Calculated properties

clean (110) surface of GaP, reaction Be (adatom) + Ga (top layer) → Be (top layer) + Ga (adatom) (incorporation of an adatom), A<sub>cell</sub> = 1.25 nm² | r2SCAN+rVV10 | change in the cell's outward dipole (with Be in the top layer, and the Ga atom that it displaced as an adatom nearby, from the slab with Be as an adatom) 0.11 e Å
hydrogen-passivated Si(100)-2×1 surface with one H bonded to each dimer Si atom, reaction Si-H* + P(NMe2)3 → Si-P(NMe2)2* + HNMe2 (ligand exchange on a hydrogen-ended surface), A<sub>cell</sub> = 1.18 nm² | r2SCAN+rVV10 | change in the slab's outward dipole per supercell on going from the initial surface to the saddle point 1.04 e Å | q<sub>Hirshfeld</sub>(reacting Si) at the TS -0.06 e | q<sub>Hirshfeld</sub>(reacting H) at the TS 0.08 e | q<sub>Hirshfeld</sub>(reacting P) at the TS 0.28 e | q<sub>Hirshfeld</sub>(reacting N) at the TS -0.09 e
slab of Ge(111) whose top-layer atoms are each capped with one H, etch step (*Ge)GeF3 → *GeF + GeF2(g) (GeF2 leaving), A<sub>cell</sub> = 1.25 nm² | r2SCAN+rVV10 | μ<sub>⊥</sub>(TS) − μ<sub>⊥</sub>(initial surface) per cell, positive toward the vacuum -0.14 e Å | Hirshfeld partial charge on the reacting fluorine in the transition state -0.21 e | outward dipole difference per cell, μ<sub>final</sub> − μ<sub>initial</sub>, between the surfaces after and before the step, with any gaseous product desorbed 0.38 e Å
unpassivated hexagonal La<sub>2</sub>O<sub>3</sub>(0001), etch step *LaBr2 + HBr(g) → *LaBr2-Br + H (on 1 O), where Br is shared with La (HBr splitting its H-Br bond; once the site has reacted with 2 HBr), A<sub>cell</sub> = 1.20 nm² | r2SCAN+rVV10 (remark: the saddle may be that of another motion) | μ<sub>⊥</sub>(TS) − μ<sub>⊥</sub>(initial surface) per cell, positive toward the vacuum 0.11 e Å
amorphous InGaZnO4 with 6.9 OH per nm², reaction O-H* + Sn(iPr)(NMe2)3 → O-Sn(iPr)(NMe2)2* + HNMe2 (first ligand exchange), 1.16 nm² cell | r2SCAN+rVV10 (remark: one patch of a glass that a learned potential made) | μ<sub>after</sub> − μ<sub>before</sub> for the surface in this step (per cell, outward component, without any gaseous product) 0.55 e Å
OH-terminated α-cristobalite SiO<sub>2</sub>(101) with 4.9 OH nm⁻² as single silanols, reaction O-ZnMe* + NH3 → O-Zn(NH2)* + CH4 (co-reactant's ligand exchange; following O-H* + ZnMe2 → O-ZnMe* + CH4; the grafted Zn is bonded to one O of the surface), A<sub>cell</sub> = 1.63 nm² | r2SCAN+rVV10 | μ<sub>after</sub> − μ<sub>before</sub> for the surface in this step (per cell, outward component, without any gaseous product) -0.04 e Å
clean wurtzite ZnO(10-10) surface, etch step (*F)(*O)3ZnF → the surface without it + ZnF2(g) (ZnF2 leaving; once the site has reacted with 2 HF), A<sub>cell</sub> = 1.34 nm² | r2SCAN+rVV10 | outward dipole difference per cell, μ<sub>final</sub> − μ<sub>initial</sub>, between the surfaces after and before the step, with any gaseous product desorbed 0.68 e Å
Si0.5Ge0.5(100), with OH on each dimer's Si and H on its Ge, on alternate sides of the row, etch step (*GeH)(*Si)2Si(OH) + HBr(g) → (*GeH)(*Si)2SiBr + H2O(g) (HBr replacing OH), at the Si that starts bonded to O at 1.66, Si at 2.35, Si at 2.36 and Ge at 2.47 Å, whose 1.66 Å bond breaks, 1.22 nm² cell | r2SCAN+rVV10 (remark: one random arrangement of the alloy) | μ<sub>⊥</sub>(TS) − μ<sub>⊥</sub>(initial surface) per cell, positive toward the vacuum -0.12 e Å | Hirshfeld partial charge on the reacting silicon in the transition state 0.14 e | Hirshfeld partial charge on the reacting oxygen in the transition state -0.15 e | Hirshfeld partial charge on the reacting bromine in the transition state -0.21 e | Hirshfeld partial charge on the reacting hydrogen in the transition state 0.14 e | outward dipole difference per cell, μ<sub>final</sub> − μ<sub>initial</sub>, between the surfaces after and before the step, with any gaseous product desorbed -0.14 e Å
hydroxylated m-HfO<sub>2</sub>(-111) slab carrying 2.3 terminal OH and 2.3 bridging OH groups per square nanometre, reaction O-H* + SiMeCl3 → O-SiMeCl2* + HCl (first ligand exchange), A<sub>cell</sub> = 1.31 nm² | r2SCAN+rVV10 | μ<sub>after</sub> − μ<sub>before</sub> for the surface in this step (per cell, outward component, without any gaseous product) -0.07 e Å
uncovered GaSb (110) crystal face, etch step SF4(g) → F (on 1 Ga) + SF3 (on 1 Sb) (SF4 breaking its S-F bond), A<sub>cell</sub> = 1.58 nm² | r2SCAN+rVV10 | change in surface-normal dipole per cell with products adsorbed vs. the pre-reaction surface (outward positive) -0.09 e Å
NH<sub>2</sub>/NH-terminated a-Si<sub>3</sub>N<sub>4</sub> (4.3 NH<sub>2</sub> nm⁻², 4.3 NH nm⁻²), etch step (*N)2(*NH)Si(NH2) + HF(g) → (*N)(*NH)SiF(NH2) + *NH (HF breaking the Si-N back bond (to *N), with a neighbouring group of the surface as the proton's relay), initial d(Si-N) = 1.71, 1.71, 1.81, 1.85 Å at the reacting Si, 1.85 Å bond broken, cell area 1.16 nm² | r2SCAN+rVV10 (remark: its edge-sharing tetrahedra may be unusually reactive; one patch of a glass that a learned potential made; one site of one small amorphous model; the surface is metastable, as it has a lower form) | change in surface-normal dipole per cell with products adsorbed vs. the pre-reaction surface (outward positive) -0.17 e Å
hydroxylated α-Al<sub>2</sub>O<sub>3</sub>(0001) surface bearing 15.3 bridging OH per nm², reaction O-H* + Al2Me6 → O-Al2Me5* + CH4 (first ligand exchange), A<sub>cell</sub> = 1.37 nm² | r2SCAN+rVV10 | μ<sub>after</sub> − μ<sub>before</sub> for the surface in this step (per cell, outward component, without any gaseous product) -0.74 e Å
clean AlAs(001) with a c(4×4)β surface reconstruction, reaction H2S(g) → SH* + H* (dissociative adsorption) at the two atoms of one dimer (bare As and bare As), middle dimer in the block, 1.28 nm² in-plane cell | r2SCAN+rVV10 | change in the slab's outward dipole per supercell on going from the initial surface to the saddle point 0.01 e Å | q<sub>Hirshfeld</sub>(reacting S) at the TS -0.15 e | q<sub>Hirshfeld</sub>(reacting H) at the TS 0.00 e | outward dipole moment change of the cell, from the pre-step surface to the adsorbed products 0.16 e Å
hydroxylated bixbyite In<sub>2</sub>O<sub>3</sub>(111) (3.4 bridging OH nm⁻²), etch step *In + *OH + HF(g) + HF(g) → *In-F + HF(g) + H2O(g) (HF turning OH into H2O, with a second HF as the proton's relay), A<sub>cell</sub> = 1.78 nm² | r2SCAN+rVV10 (remark: the saddle covers only a later part of the step; the saddle may be that of another motion) | μ<sub>⊥</sub>(TS) − μ<sub>⊥</sub>(initial surface) per cell, positive toward the vacuum -0.19 e Å
hydroxylated MgO(111) with 13.1 μ-OH per nm², etch step *Mg + *OH + HI(g) → *Mg-I + H2O(g) (HI turning OH into H2O), A<sub>cell</sub> = 0.91 nm² | r2SCAN+rVV10 | outward dipole difference per cell, μ<sub>final</sub> − μ<sub>initial</sub>, between the surfaces after and before the step, with any gaseous product desorbed -1.01 e Å
AlN(0001) (top-layer Al sites: 75% Al-OH, 25% Al-H<sub>2</sub>O), etch step *Al + *OH + HCl(g) → *Al-Cl + H2O(g) (HCl turning OH into H2O), A<sub>cell</sub> = 1.00 nm² | r2SCAN+rVV10 (remark: other bonds change too; the polar slab has an unscreened field; the saddle covers only a later part of the step; the saddle may be that of another motion; the surface is metastable, as it has a lower form) | μ<sub>⊥</sub>(TS) − μ<sub>⊥</sub>(initial surface) per cell, positive toward the vacuum -0.35 e Å
otherwise H-covered 4H-SiC(11-20), reaction F* + H* → HF(g) (recombinative desorption) at two bonded surface atoms (Si-F and C-H), 1.07 nm² cell | r2SCAN+rVV10 | change in the slab's outward dipole per supercell on going from the initial surface to the saddle point -0.25 e Å | μ<sub>after</sub> − μ<sub>before</sub> for the surface in this step (per cell, outward component, without any gaseous product) 0.04 e Å